Computed values

compound & space group & system & theory & result \\
\hline
Mg at the Σ9 symmetric tilt GB in fcc Rh with boundary plane (114) and tilt axis [1-10] & - & Rh-site substitution, solute areal density 3.26 nm⁻² & r²SCAN & shortest Mg-Mg distance 2.69 Å; shortest Mg-Rh distance 2.75 Å; Bader charge of the Mg solute 1.59 e; expansion normal to the boundary, relative to the clean one 0.09 Å \\
hexagonal Mg & P63/mmc, no. 194 & (01-12) slab, 16.9 Å slab model cleaved along a stepped path, 3.17 Å by 15.06 Å cell, Mg atom 1.77 Å deeper than the atom nearest the vacuum & r²SCAN & shortest Mg-Mg distance 3.095 Å \\